HSE06 hybrid DFT predicts that Al5P2AsSb2 [R3m, #160] (R3m-ordered, unlike-pair fraction 43%) has an energy relative to the R3m ordering with 29% unlike pairs of 1.724 meV/atom.